First-principles data

Fe₂PrSi₂ in I4/mmm, #139, (101) slab, 7.3 Å film / MS0 / magnetic moment per atom: 1.09 Bohr magnetons per atom